Calculated properties

| formula | symmetry | system | method | theoretical E_gap [eV] |
|---|---|---|---|---|
| rhombohedral ScVAs₂ | R3̄m | +1.6% equibiaxial strain in (0001) | GGA-PBE | 0.00 |